Computed values

compound & case & method & remark & Bader charge of Mo (ground state) [e] & Bader charge of Mo (with the core hole, counting its charge) [e] & range of the initial-state Mo 3d5/2 shifts over the like atoms (highest less lowest) [eV] \\
\hline
Mo(110) (clean surface) & surface Mo atom (bonded to H and 10 Mo; level with the adsorbate-free surface's top heavy atom; one of 2 alike) beside reacted SiH3Cl (split into SiH2 (on Mo), H (on Mo) and Cl (on Mo)), 0.89 nm⁻² coverage & r2SCAN on r2SCAN+rVV10 geometries & other products may be lower & 0.13 & -0.32 & 0.06 \\